Simulation summary

At the r2SCAN+rVV10 level, the reaction Mo(CO)6 → MoC6O6* (in which the surface's O-H bond parts) on OH-covered m-HfO₂(1̄11) (terminal hydroxyls: 2.3 nm⁻², bridging hydroxyls: 2.3 nm⁻²) (1.31 nm² surface unit cell) shows a transition-state Bader charge of the reacting O atom of -1.24 e, a transition-state Bader charge of the reacting H atom of 0.65 e and a transition-state Bader charge of the reacting C atom of 1.00 e.
According to r2SCAN+rVV10, the reaction O-H* + HfCl4 → O-HfCl3* + HCl at a full inhibitor layer of (dimethylamino)dimethyl(octyl)silane (bound by SiMe2(nOct)(NMe2) + H* → SiC10H23* + C2H7N; 2.8 per nm²) on amorphous SiO₂ film surface with an areal OH density of 4.1/nm² (1.45 nm² surface unit cell) (remark: one patch of a glass that a learned potential made; the slab has a lower form) has a transition-state Bader charge of the reacting O atom of -1.50 e, a transition-state Bader charge of the reacting H atom of 0.45 e, a transition-state Bader charge of the reacting Hf atom of 2.54 e and a transition-state Bader charge of the reacting Cl atom of -0.45 e.
At the r2SCAN+rVV10 level, the reaction C8H11O2Si* + H* → C6H6 + C2H6O2Si* at a full inhibitor layer of trimethoxy(phenyl)silane (bound by SiPh(OMe)3 + H* → SiC8H11O2* + CH4O; 1.8 per nm²) on amorphous Al2O3 with 7.2 OH per nm² (1.11 nm² cell) (remark: one patch of a glass that a learned potential made; the slab has a lower form) shows a transition-state Bader charge of the reacting O atom of -1.69 e, a transition-state Bader charge of the reacting H atom of 0.13 e, a transition-state Bader charge of the reacting Si atom of 3.17 e and a transition-state Bader charge of the reacting C atom of -0.12 e.
At the r2SCAN+rVV10 level, the reaction O-H* + MoO2Cl2 → O-MoO2Cl* + HCl at a full inhibitor layer of 3-hexyne (bound by hexyne + H* → C6H11*; 2.8 per nm²) on wurtzite-structure (B4) CoO(0001) with 5.7 bridging OH per nm², standing in for the native oxide of cobalt (1.40 nm² surface unit cell) (remark: an unconfirmed saddle) shows a transition-state Bader charge of the reacting O atom of -1.21 e, a transition-state Bader charge of the reacting H atom of 0.54 e, a transition-state Bader charge of the reacting Mo atom of 2.45 e and a transition-state Bader charge of the reacting Cl atom of -0.60 e.
At the r2SCAN+rVV10 level, the reaction O-H* + HfCp2Cl2 → O-Hf(C5H5)2Cl* + HCl (HfCp2Cl2 = dichlorobis(cyclopentadienyl)hafnium) on non-crystalline RuO₂ skin on Ru(0001) carrying 3.8 OH groups per nm² (native oxide of ruthenium, modelled) (1.57 nm² surface unit cell) (remark: one patch of a glass that a learned potential made) shows a transition-state Bader charge of the reacting O atom of -1.13 e, a transition-state Bader charge of the reacting H atom of 0.47 e, a transition-state Bader charge of the reacting Hf atom of 2.31 e and a transition-state Bader charge of the reacting Cl atom of -0.57 e.
At the r2SCAN+rVV10 level, the reaction [C4H10O3Si]H* + HfCp(NMe2)3 → [C4H10O3Si]Hf(C5H5)(NMe2)2* + HNMe2 (HfCp(NMe2)3 = (cyclopentadienyl)tris(dimethylamido)hafnium) at a full inhibitor layer of butyltrihydroxysilane (bound by Si(nBu)(OH)3 → SiC4H11O3* + ½ H2; 5.1 per nm²), less one molecule per cell, on bare Ru(0001) surface (1.57 nm² surface unit cell) (remark: an unconfirmed saddle; the reference layer relaxed to a lower form) shows a transition-state Bader charge of the reacting O atom of -1.58 e, a transition-state Bader charge of the reacting H atom of 0.51 e, a transition-state Bader charge of the reacting Hf atom of 2.36 e and a transition-state Bader charge of the reacting N atom of -1.22 e.
At the r2SCAN+rVV10 level, the reaction Ru(CO)3(dmbd·H)* + H2 → RuH(CO)3(dmbd·H)* + H* (with that H on an atom that held the fragment) on amorphous WO3 with 4.1 OH per nm² (a model of tungsten's native oxide), carrying the product of O-H* + Ru(dmbd)(CO)3 → O-Ru(CO)3(dmbd·H)* (1.46 nm² surface unit cell) (remark: an unconfirmed saddle; one patch of a glass that a learned potential made) shows a transition-state Bader charge of the reacting O atom of -1.04 e and a transition-state Bader charge of the reacting Ru atom of 0.97 e.
At the r2SCAN+rVV10 level, the reaction Ru(cymene)(chd·H)* + H2 → RuH(cymene)(chd·H)* + H* (with that H on an atom that held the fragment) on amorphous Ta2O5 with 4.7 OH per nm², carrying the product of O-H* + Ru(cymene)(chd) → O-Ru(cymene)(chd·H)* (1.27 nm² cell) (remark: one patch of a glass that a learned potential made; the slab has a lower form) shows a transition-state Bader charge of the reacting O atom of -1.08 e and a transition-state Bader charge of the reacting Ru atom of 0.84 e.